r²SCAN gives Ar migration by the interstitial mechanism in TaC [Fm-3m] (at rest Ar takes a site of C and pushes that atom out, at the highest saddle for diffusion in three dimensions, Ar next to 4 C and 4 Ta) a shortest argon-carbon distance of 2.08 Å, a shortest argon-tantalum distance of 2.27 Å and an Ar offset from the nearest ideal C position of 1.50 Å.